Calculated properties

Task: estimate the HSE06-D3(BJ)//r2SCAN+rVV10 result for the reaction O-ZrCl3* + H2O + H2O → O-ZrCl2(OH)* + HCl + H2O (co-reactant's ligand exchange; following O-H* + ZrCl4 → O-ZrCl3* + HCl; the grafted Zr is bonded to one O and one OH of the surface) on α-cristobalite SiO2(101) with 4.9 single silanols per nm² (1.63 nm² cell) (remark: not checked against measurements).
Answer: joint adsorption energy of the two molecules in the pre-reaction state, bound if negative -1.76 eV, ΔE_rxn from the separated reactants to the separated products 0.31 eV, ΔE_rxn from the separated reactants to the adsorbed products, prior to desorption -0.66 eV and E(both gaseous products desorbed) − E(both adsorbed) 0.97 eV